| Formula | Space group | Functional | Harmonic mean of the directional hole effective masses [m0] |
|---|---|---|---|
| POI3 | Pmn21 | PBEsol+D3(BJ) | 1.377 |